Computed values

With rVV10, we obtain for Bi substituting for Se in Y2CdSe4 [I41/amd] (1 in 16) (remark: doubtful) a net spin moment of the cell of 0.007 μB and a largest spin moment on one atom of 0.004 μB. Calculations on Ge substituting for V in MgCo2V2O8 [C2/m] (1 in 4) with PBEsol+U yield a net spin moment of the cell of 13 μB and a largest spin moment on one atom of 2.872 μB. Calculations on a neutral B vacancy in InAlB2N4 [Pmm2] (32-atom cell) with DFT-PBEsol (remark: doubtful: the moment doesn't fit the electron count, so bands are partly filled on this k-mesh) yield a net spin moment of the cell of 2.039 μB and a largest spin moment on one atom of 0.226 μB. With WC, we obtain for substitutional Mn on the Ti site (Mn_{Ti}) (3-fold site) in Ti₄AlN₃ (titanium aluminum nitride) [P6₃/mmc] (with 12.5% manganese) (remark: doubtful: the moment doesn't fit the electron count, so bands are partly filled on this k-mesh) a net spin moment of the cell of 0.736 μB and a largest spin moment on one atom of 0.697 μB. With DFT-PBEsol, we obtain for substitutional N on the O site (N_{O}) in Cs2 F4 O2 W1 [C2/m] (1 of 8 replaced) a net spin moment of the cell of 1 μB and a largest spin moment on one atom of 0.505 μB. With DFT-r2SCAN, we obtain for substitutional Sc on the Ba site (Sc_{Ba}) (6-fold site) in palmierite-type Ba₃P₂O₈ (with 8.33% scandium) a net spin moment of the cell of 1 μB. With DFT-r2SCAN, we obtain for substitutional Cd on the Li site (Cd_{Li}) in dilithium cuprate (Li₂CuO₂) [C2/m] (1 of 12 replaced) a net spin moment of the cell of 5 μB and a largest spin moment on one atom of 0.589 μB. Calculations on substitutional Zr on the Zn site (Zr_{Zn}) in stannite-type Cu₂ZnGeTe₄ (1 of 4 replaced) with DFT (LDA) (remark: doubtful) yield a net spin moment of the cell of 0.348 μB and a largest spin moment on one atom of 0.097 μB.